Computed values

Ca2Mg2AsSe2Cl [Imm2]; r²SCAN+D3(BJ); frequency of the lowest Γ-point optical mode (negative values denote imaginary frequencies) 26.34 cm^-1; average high-frequency dielectric constant 5.689; n_avg (long-wavelength limit, mean over directions) 2.385
cubic Ga1 Hf1 Rh1 Ru1 [F-43m], biaxially strained by +4.5% in the (001) plane; HSEsol; frequency of the lowest Γ-point optical mode (negative values denote imaginary frequencies) 147.9 cm^-1